{"compound": "Cd2 Hg2 S1 Te3", "space_group": "Pmm2", "method": "r2SCAN meta-GGA", "a [Å]": 4.546, "lattice parameter b [Å]": 4.547, "lattice constant c [Å]": 12.67, "ρ_calc [g/cm^3]": 6.600, "avg. NN distance r_NN [Å]": 2.744}
{"compound": "Ag1 Ba1 F6", "space_group": "R3̄m", "method": "HSE06 hybrid DFT", "computed band-gap energy [eV]": 0.00}
{"compound": "Ga1 In2 Na3 O6", "space_group": "P3̄1m", "method": "r2SCAN meta-GGA", "lowest optical phonon frequency at Γ (imaginary shown as negative) [cm-1]": 87.00, "orientationally averaged electronic relative permittivity ε_r,∞": 3.470, "zero-frequency electronic refractive index (directional average)": 1.863, "birefringence n_∥ − n_⊥ relative to the optic axis": -0.197}
{"compound": "8H-carborundum", "method": "GFN1-xTB (tight binding)", "lowest optical phonon frequency at Γ (imaginary shown as negative) [cm-1]": 95.77}